Computed values

We ran r2SCAN ΔSCF on r2SCAN+rVV10 geometries on a C atom (bonded to 3 H and Pt; 5.5 Å above the adsorbate-free surface's top heavy atom; one of 2 alike) of intact adsorbed Pt(MeCp)Me3 on CoSi2(111) without adsorbates, its outer trilayer consisting of one Co plane between two Si planes (at a coverage of 0.91/nm²) (remark: not checked against measurements) and found that its initial-state part of the C 1s shift (relative to C bonded to 3 H and Pt in gaseous Pt(MeCp)Me3, after adding the adsorbate-free surface's work function) is 1.81 eV.
When Ti3AlC2 MAX phase ((11-20)-oriented single crystal, current in the (11-20) plane at 90° to [1-100], completely diffuse boundary scattering at the surfaces) is calculated with r2SCAN + a Boltzmann size-effect model (remark: not checked against measurements; its bulk resistivity comes from a calculation that missed its lab check), the electrical resistivity at T = 295 K for a square cross-section interconnect line with 5 nm width is 228 μΩ cm, the electrical resistivity at T = 295 K for a square cross-section interconnect line with 10 nm width is 147 μΩ cm and the electrical resistivity at T = 295 K for a square cross-section interconnect line with 20 nm width is 106 μΩ cm.
When AlH(CH3)(a) → Al(CH3)(a) + H(a) on the Al-terminated (110) face of Al3Ti is calculated with harmonic transition-state theory on optB88-vdW//rev-vdW-DF2 (remark: the same calculation in rev-vdW-DF2 missed its lab check on barriers), the log₁₀ of the forward rate constant kf (s⁻¹) at 200 °C is 10.2, the log₁₀ of the forward rate constant kf (s⁻¹) at 300 °C is 10.8, the log₁₀ of the forward rate constant kf (s⁻¹) at 400 °C is 11.2 and the log10 of the reverse rate constant in s⁻¹ at 300 °C, per site at unit coverages is 11.0.
When SiH2Cl2 on amorphous InGaZnO4 with 6.9 OH/nm² (adsorbed without dissociation, 0.86/nm²) is calculated with r2SCAN+rVV10 (remark: not checked against measurements; one small patch, and a learned potential made the glass; the surface is metastable, as it has a lower form; at best metastable, as a reacted form is lower in r2SCAN+rVV10), the electronic adsorption energy ΔE_ads, exothermic negative is -1.11 eV.